Computed values

| Crystal | Symmetry | Case | Theory | Remark | Result |
|---|---|---|---|---|---|
| Hf₂ZrAl | Pmm2 | point defect Sc_Hf (next to 4 Al, 6 Hf and 2 Zr), 1-in-16 replacement | PW91 | doubtful: it includes the strain energy of another functional's geometry | substitutional energy 0.01 eV |
| delafossite CuInO2 | R-3m | - | HSE06+D3(BJ) | - | calculated VBM–CBM gap 1.49 eV |